First-principles data

When Ni₄AuIn₃ (No. 123) is calculated with PBEsol, the bulk modulus is 153 GPa.

We ran SCAN on MgAu3B (Amm2) and found that its density of states within about 0.2 eV of the Fermi level is 0.320 states/eV per atom.

We ran PET-OMat-S (machine-learned potential) on LiAu₂SbS₄ (No. 82) and found that its formation energy is -0.2 eV per atom.

When Mg₄Bi₆O₁₃ (No. 38) is calculated with PBEsol, the shear modulus (Hill average) is 29.60 GPa, the Young's modulus (Hill average) is 77.86 GPa, the Poisson's ratio (Hill average) is 0.315, the longitudinal speed of sound in a polycrystal is 3.854 km/s and the transverse speed of sound in a polycrystal is 2.003 km/s.

When In₄AlAsSb₄ (No. 160) is calculated with PBEsol, the formation energy is -0.1 eV per atom.

When Mg₃LaAl₈ (No. 156) is calculated with MACE-MPA-0 (machine-learned potential), the bulk modulus is 64 GPa.

We ran LDA on BaZnGa2Si (I-4m2) and found that its computed band gap is 0.0 eV.

When MnAlH₆ (No. 148) is calculated with HSE06 (remark: doubtful: it relaxed to a cell whose proportions differ from the given one's by over 8%), the volume is 10 Å³ per atom.

We ran PBEsol on Sc2Co4BCSi2 (Amm2) and found that its formation energy is -0.7 eV per atom.

When Zr₂Ta₂Au (No. 139) is calculated with r2SCAN, the resistivity times mean free path, ρλ (along c) is 13.54 10⁻¹⁶ Ω m².

We ran HSE06 on Zn₃Se₂Te (No. 44) and found that its computed band gap is 2.0 eV.

We ran r2SCAN on Ti₃Ir₂CuGa₂Al (No. 38) and found that its lattice constant a is 2.980 Å, its lattice constant b is 12.45 Å, its lattice constant c is 7.156 Å, its density is 9.486 g/cm³ and its mean distance to the nearest neighbour is 2.569 Å.

When LuMo₅ (No. 123) ([100] axis strained uniaxially by -0.5%) is calculated with r2SCAN, the volume is 17 Å³ per atom.

We ran rVV10 on HfTiSe₃Te (No. 156) and found that its density of states within about 0.2 eV of the Fermi level is 0.372 states/eV per atom, its shear modulus (Hill average) is 20.33 GPa, its Young's modulus (Hill average) is 50.68 GPa, its elastic constant C11 is 86.62 GPa, its elastic constant C12 is 19.56 GPa and its elastic constant C13 is 15.33 GPa.

When Li₃AgBr₃I (No. 8) is calculated with HSE06 (remark: without LO-TO splitting), the highest zone-center phonon is 329 cm⁻¹.

When Mg3Pd2Ag3 (P-62m) is calculated with OFR2, the computed band gap is 0.0 eV.

We ran LDA on LuSi₂NbO₈ (No. 82) (remark: doubtful: it includes the strain energy of another functional's geometry) and found that its formation energy is -3.3 eV per atom.

When TiNbSi₃C₅ (No. 156) is calculated with PBEsol, the bulk modulus is 198 GPa.

When Zr2AlIn (Pmmm) is calculated with HSE06, the formation energy is -0.4 eV per atom.

When In2SeBr2Cl2 (Fmmm) is calculated with r2SCAN, the volume is 33 Å³ per atom.

We ran PBEsol on MnFeSn₂ (No. 225) and found that its magnetic moment is 1.1 μB per atom.

We ran r2SCAN on In₃AlSb₂As₂ (No. 160) (-2.4% (0001) biaxial strain) (remark: without LO-TO splitting) and found that its highest zone-center phonon is 351 cm⁻¹.

When MoNi₂ (No. 63) is calculated with SevenNet-l3i5 (machine-learned potential), the lowest optical phonon at the zone centre (negative if imaginary) is 105.7 cm⁻¹.

When MoRu2 (C2/c) is calculated with SOGGA, the density of states within about 0.2 eV of the Fermi level is 0.814 states/eV per atom.

We ran r2SCAN on BaAu₂SiTe₃Se (No. 1) and found that its computed band gap is 0.8 eV.

When AgCN (No. 183) is calculated with r2SCAN+D3(BJ) (remark: doubtful: it relaxed to a cell whose proportions differ from the given one's by over 8%), the electron effective mass is 0.36 electron masses.

When Ta₂Sn (No. 139) is calculated with optB88-vdW (remark: without LO-TO splitting), the highest zone-center phonon is 189 cm⁻¹.

When Pd2AlGa (P4/mmm) is calculated with r2SCAN, the volume is 14 Å³ per atom.

We ran PET-MAD-S 1.6 (machine-learned potential) on Sr₄Se₂BrCl₃ (No. 8) and found that its lowest optical phonon at the zone centre (negative if imaginary) is 59.89 cm⁻¹.

When In2ZrF6 (P-3m1) (-1.2% biaxial strain in the (0001) plane) is calculated with r2SCAN+rVV10, the computed band gap is 3.3 eV.

When LaCuGaAl2 (Imm2) (on the lattice of LaPdGaAl2) is calculated with LDA, the density of states within about 0.2 eV of the Fermi level is 0.316 states/eV per atom.

When Zr₅Ir (No. 65) is calculated with HSE06, the formation energy is -0.2 eV per atom.